Computed values

Crystal, System, Theory, Remark, Result
bare TiSi₂ (001) substrate (C54 phase), "surface Ti atom (bonded to H and 8 Si, and to B of the adsorbate; level with the adsorbate-free surface's top heavy atom) beside intact adsorbed BH3, coverage 0.64 per nm²", PBEsol ΔSCF on r²SCAN+rVV10 geometries, "its lab check passed, but had no case like this; the thin slab distorts; the surface is metastable, as it has a lower form; a bond of the surface opens", Ti 2p3/2 CLS relative to the substrate component 0.58 eV
"hydroxylated anatase TiO2(001), with 4.7 terminal OH per nm²", "surface Ti atom (bonded to 6 O; 1.5 Å below the adsorbate-free surface's top heavy atom; one of 2 alike) beside intact adsorbed HfBr4, coverage 0.78 per nm²", PBEsol ΔSCF on r²SCAN+rVV10 geometries, "its lab check passed, but had no case like this; the real surface's full reconstruction is left out; less sure, as electrons probably drifted into a level that the hole pulls down; less sure for a transition metal in a compound", Ti 2p3/2 CLS relative to the substrate component -0.35 eV
"Ir(111), with a quarter layer of O in fcc hollows (2×2)", "Ti atom (bonded to 4 Br, and to O and Ir of the surface) of intact adsorbed TiBr4, coverage 0.98 per nm²", PBEsol ΔSCF on r²SCAN+rVV10 geometries, "not checked against measurements; at best metastable, as a reacted form is lower; a bond of the surface opens; less sure for a transition metal in a compound", work-function-corrected Ti 2p3/2 binding energy shift vs. Ti with 4 bonded Br neighbours in TiBr₄ vapour (Φ of the adsorbate-free surface added) -2.80 eV
clean TiN(100), "surface Ti atom (bonded to 5 N, and to F of the adsorbate; 0.1 Å below the adsorbate-free surface's top heavy atom) beside intact adsorbed CF3, coverage 0.86 per nm²", PBEsol ΔSCF on r²SCAN+rVV10 geometries, "its lab check passed, but had no case like this", Ti 2p3/2 CLS relative to the substrate component 0.21 eV